DFT results

When a (100)-oriented surface of HfZrAs4 (Pmn2_1) (film thickness 7.3 Å) is calculated with LDA, the work function is 4.73 eV.

When a (010)-oriented surface of In2GaP2As (Imm2) (film thickness 8.3 Å) is calculated with PBE+D3(BJ), the electron affinity is 4.08 eV.